HSE06 hybrid DFT predicts that Y₂Lu₂O (space group No. 123) has a density of states within about 0.2 eV of the Fermi energy of 0.940 states/eV per atom.

PBEsol+SOC gives TbFe₂B₂ (space group No. 139) a density of states within about 0.2 eV of the Fermi energy of 1.737 states/eV per atom, a largest on-site spin moment of 5.782 μB and a highest atom-resolved orbital moment m_L in absolute value of 1.321 μB.

r2SCAN meta-GGA predicts that tau-MnAl (space group No. 123) ((110) biaxial strain, ε = -0.8%) has a density of states within about 0.2 eV of the Fermi energy of 0.505 states/eV per atom, an average band velocity magnitude at E_F of 5.398 10⁵ m/s, a spin polarization near E_F of -44.87 %, a largest on-site spin moment of 2.851 μB, an energy relative to the unstrained structure of 1.001 meV atom⁻¹ and a mean in-plane normal stress in the tension-positive convention of -1.567 GPa. In the lab, unstrained MnAl (τ, P4/mmm) shows an ordered moment of 1.94 μB (for Mn).

DFT (PBEsol) gives Ta2NbMo5 (space group C2/m) a density of states within about 0.2 eV of the Fermi energy of 0.497 states/eV per atom, a Hill shear modulus of 103.3 GPa, a Young's modulus (Voigt–Reuss–Hill average) of 272.2 GPa, a Voigt-Reuss-Hill Poisson ratio ν_VRH of 0.318, a polycrystalline longitudinal sound velocity of 5.664 km/s and a transverse sound velocity v_t of the polycrystalline aggregate of 2.926 km/s.

r2SCAN meta-GGA predicts that WRuAl2 (space group Ama2) (remark: doubtful) has a density of states within about 0.2 eV of the Fermi energy of 0.513 states/eV per atom.

r2SCAN meta-GGA gives WC-type RuB ((11-20) biaxial strain, ε = +3.6%) a density of states within about 0.2 eV of the Fermi energy of 0.282 states/eV per atom, an average band velocity magnitude at E_F of 6.512 10⁵ m/s, an energy relative to the unstrained structure of 54.70 meV atom⁻¹ and a mean in-plane normal stress in the tension-positive convention of 22.89 GPa.

SCAN+rVV10 predicts that KSmSe₂ (space group No. 166) (at 1 GPa) has a density of states within about 0.2 eV of the Fermi energy of 0.583 states/eV per atom, an average band velocity magnitude at E_F of 0.862 10⁵ m/s, a spin polarization near E_F of 100 % and a largest on-site spin moment of 5.085 μB.

LDA (VWN) gives Cd2Al (space group Cmmm) (on the lattice of Zn2Al) a density of states within about 0.2 eV of the Fermi energy of 0.281 states/eV per atom.

r²SCAN+rVV10 gives HfZrS₂Te₂ (space group No. 164) (+1.5% (0001) biaxial strain, out-of-plane dimension fixed) a density of states within about 0.2 eV of the Fermi energy of 0.274 states/eV per atom and a mean in-plane normal stress in the tension-positive convention of 1.691 GPa.

DFT (PBEsol) predicts that LuCo₂Ge₂ (space group No. 139) (+3% axial strain in the [001] direction) has a density of states within about 0.2 eV of the Fermi energy of 0.499 states/eV per atom, an energy relative to the unstrained structure of 6.161 meV atom⁻¹ and a tension-positive uniaxial stress of 4.811 GPa.

r2SCAN meta-GGA predicts that TiInSeS (space group No. 160) has a density of states within about 0.2 eV of the Fermi energy of 0.556 states/eV per atom and an average band velocity magnitude at E_F of 4.023 10⁵ m/s.

OFR2 gives Cu₃AsSe₄ (space group No. 121) (+1.6% axial strain in the [001] direction) a density of states within about 0.2 eV of the Fermi energy of 0.336 states/eV per atom, an energy relative to the unstrained structure of 0.482 meV atom⁻¹ and a tension-positive uniaxial stress of 0.690 GPa.

r2SCAN meta-GGA gives MgScIrRh (space group No. 216) a density of states within about 0.2 eV of the Fermi energy of 0.392 states/eV per atom, an average band velocity magnitude at E_F of 8.135 10⁵ m/s, a direction-averaged Drude plasma frequency of 6.663 eV and a direction-averaged ρλ of 9.164 10⁻¹⁶ Ω m².

DFT (PBEsol) predicts that RhNiIn₂ (space group No. 225) has a density of states within about 0.2 eV of the Fermi energy of 0.637 states/eV per atom, an average band velocity magnitude at E_F of 5.339 10⁵ m/s, a direction-averaged Drude plasma frequency of 6.132 eV and a direction-averaged ρλ of 8.408 10⁻¹⁶ Ω m².

r2SCAN meta-GGA predicts that PrPdSn (space group No. 189) has a density of states within about 0.2 eV of the Fermi energy of 0.963 states/eV per atom, a spin polarization near E_F of 73.36 % and a largest on-site spin moment of 2.147 μB.

r2SCAN meta-GGA predicts that HfTiMnIr (space group No. 99) has a density of states within about 0.2 eV of the Fermi energy of 0.183 states/eV per atom and an average band velocity magnitude at E_F of 4.087 10⁵ m/s.

r²SCAN+rVV10+SOC gives TiMoGe₂Si₂ (space group No. 5) a density of states within about 0.2 eV of the Fermi energy of 0.359 states/eV per atom.

r²SCAN+SOC predicts that W₃Ti (space group No. 225) (constrained to the W₃Mo lattice) (remark: doubtful) has a density of states within about 0.2 eV of the Fermi energy of 0.798 states/eV per atom.

HSE06 hybrid DFT gives Ag₃Sb (space group No. 59) a density of states within about 0.2 eV of the Fermi energy of 0.139 states/eV per atom.

HSE06 hybrid DFT predicts that BaZn₃Si (space group No. 107) has a density of states within about 0.2 eV of the Fermi energy of 0.340 states/eV per atom.

HSE06 hybrid DFT gives NbRuSi (space group No. 187) ((10-10) biaxial strain, ε = +1%) a density of states within about 0.2 eV of the Fermi energy of 0.384 states/eV per atom, an average band velocity magnitude at E_F of 7.031 10⁵ m/s, an energy relative to the unstrained structure of 3.402 meV atom⁻¹ and a mean in-plane normal stress in the tension-positive convention of 3.675 GPa.

TM predicts that V2PdAgS4 (space group P-3m1) has a density of states within about 0.2 eV of the Fermi energy of 0.410 states/eV per atom.

r²SCAN+SOC gives Nb₂IrPt₅ (space group No. 139) (-1% axial strain in the [100] direction) a density of states within about 0.2 eV of the Fermi energy of 0.893 states/eV per atom, an energy relative to the unstrained structure of 1.589 meV atom⁻¹ and a tension-positive uniaxial stress of -3.357 GPa.

DFT (PBEsol) predicts that VRh (space group No. 221) (constrained to the VCo lattice) (remark: doubtful) has a density of states within about 0.2 eV of the Fermi energy of 1.506 states/eV per atom.